Calculated properties

amorphous TiSi2O6, one CO2 molecule / PBE0-D3(BJ) on r²SCAN+rVV10 geometries (remark: not checked against measurements; a learned potential made the glass; for the intact gas, which may also react with the glass; in some cells counted from a lower form of the glass) / overall permeation barrier along the optimal minimum-energy path (MEP) through the glass, referenced to the isolated gas species (5-cell median) 1.03 eV / median diffusion barrier over 5 cells (highest point on the lowest-barrier path through the glass, relative to the lowest-energy site) 1.50 eV